Simulation summary

ordered Hf0.5Ti0.5O2 (C2/m, no. 12), (100) surface, 10.0 Å slab | PBEsol | mean distance to the nearest neighbour 1.963 Å | distance between the film's outermost nuclei 8.866 Å | shortest distance between two atoms 1.908 Å
RuNiGe2 (Pmn21), (100) surface, 4.7 Å film | PBEsol | mean distance to the nearest neighbour 2.368 Å | distance between the film's outermost nuclei 3.114 Å | shortest distance between two atoms 2.341 Å
CsCl-type PdAl, (110) surface, 8.6 Å slab | PBEsol | mean distance to the nearest neighbour 2.573 Å | distance between the film's outermost nuclei 6.511 Å | shortest distance between two atoms 2.519 Å
ordered RuGe0.5Si0.5 (P21, no. 4), (100) surface, 14.4 Å slab | PBE | mean distance to the nearest neighbour 2.440 Å | distance between the film's outermost nuclei 12.94 Å | shortest distance between two atoms 2.393 Å